With r²SCAN+SOC, we obtain for CB electrons in Sr3Ga3Ge2SbO14 (P321) a Seebeck coefficient S at room temperature and doping concentration 1e+18 cm⁻³ of -372 μV K⁻¹, a Seebeck coefficient S at room temperature and doping concentration 1e+19 cm⁻³ of -185 μV K⁻¹ and a Seebeck coefficient S at room temperature and doping concentration 1e+20 cm⁻³ of -55 μV K⁻¹. With r2SCAN meta-GGA, we obtain for strontium tetraborate (Pmn21) a pressure coefficient of the highest-frequency mode of 4.1 cm-1/GPa, a −∂ln ν/∂ln V for the topmost phonon mode of 0.49, a smallest Gruneisen parameter of phonon modes at 50 cm-1 and above of 0.45 and a K of 160 GPa. With r2SCAN meta-GGA, we obtain for CuAl (C2/m) a Cu-projected ⟨ωph⟩ of 143 1/cm and an Al-projected ⟨ωph⟩ of 273 1/cm. With r2SCAN meta-GGA, we obtain for TaMnIrAl (F-43m) a lattice vibrational free energy at 50 K of 40 meV/atom, a lattice vibrational free energy at 100 K of 38 meV/atom, a lattice vibrational free energy at 200 K of 25 meV/atom, a lattice vibrational free energy at 298 K of 2 meV/atom, a lattice vibrational free energy at 600 K of -111 meV/atom and a lattice vibrational free energy at 1000 K of -319 meV/atom. With r2SCAN meta-GGA, we obtain for BaBiO(BO3) (Pnma) (at 300 K) a third-order anharmonic force in classically sampled thermal configurations as a percent of the harmonic force of 15, a four-phonon share of heat-carrying phonon scattering in per cent of 9 and a percentage of κ_lat carried by phonon coherences of 10. Calculations on MgCr5Se8 (F-43m) with r2SCAN meta-GGA (remark: without LO-TO splitting) yield a highest phonon wavenumber at q = 0 (without LO–TO splitting) of 296 1/cm. With HSE06+SOC, we obtain for CB electrons in AgCd2GaO4 (I-42m) a Seebeck coefficient S at T = 600 K and doping concentration 1e+18 cm⁻³ of -391 μV K⁻¹, a Seebeck coefficient S at T = 600 K and doping concentration 1e+19 cm⁻³ of -202 μV K⁻¹ and a Seebeck coefficient S at T = 600 K and doping concentration 1e+20 cm⁻³ of -65 μV K⁻¹. Calculations on O 1s core-level photoemission in iron tellurate (P42/mnm) with r²SCAN+U yield a core-level binding energy referenced to the VBM of 528.45 eV. With r²SCAN+rVV10, we obtain for Hf2Se3S (Pmn21) (at 600 K) a phonon thermal conductivity in the a direction inside one 100 nm grain of 3.5 W/mK, a lattice thermal conductivity κL of an individual 100 nm crystallite along the b axis of 3.0 W/mK and a lattice thermal conductivity κL of an individual 100 nm crystallite along the c axis of 0.48 W/mK. Calculations on PtTiO4 (I41md) with r2SCAN meta-GGA yield a wavenumber of the highest-lying longitudinal polar phonon of 779 1/cm. Calculations on Sc2VO5 (P1) with HSE06 hybrid DFT yield a high-frequency relative permittivity of 4.63, a real part of the refractive index of 2.15, a linear birefringence of 0.082, an electronic zero-frequency reflectivity R(0) of 0.134 and an electronic dipole polarizability of 11.5 Å³ per formula unit. With r²SCAN and r²SCAN+rVV10, we obtain for KSnAs (P63mc) (remark: signs depend on the cell's orientation) an electronic term of the EO tensor element r33 of 7.29 pm/V, an electronic term of the EO tensor element r51 of 0.20 pm/V and an electronic term of the EO tensor element r13 of 0.12 pm/V. With r²SCAN+U, we obtain for Na2NiO2 (Cmc21) a 1D u_rms(Na) at 298 K of 0.105 Å, a 1D u_rms(Ni) at 298 K of 0.074 Å and a 1D u_rms(O) at 298 K of 0.092 Å. With r²SCAN+U and PBEsol+U, we obtain for quadruple perovskite ErCu3Fe4O12 a wavenumber of the most intense infrared band of 503 1/cm, a band strength A of the most intense IR absorption of 11726 km/mol, a summed IR intensity ΣI_IR of 19389 km/mol and a wavenumber of the highest-lying longitudinal polar phonon of 614 1/cm. With r²SCAN+rVV10, we obtain for β-potassium bismuth sulfide (at 300 K) a Λ_median of heat-carrying phonons of 8.0 nm, a median group velocity of heat-carrying phonons of 1.9 km/s and a thermal-conductivity-weighted median phonon lifetime of 4.6 ps. Calculations on holmium manganite (Pnma) with r²SCAN+U yield a highest phonon frequency ω_max of 669 1/cm, a highest zone-center longitudinal optical phonon frequency of 669 1/cm, a ⟨ωph⟩ of 338 1/cm, a Debye temp. (from avg. phonon frequency) of 648 K, a width of the largest phonon bandgap of 0 1/cm and a vibrational zero-point energy of 62.8 meV/atom.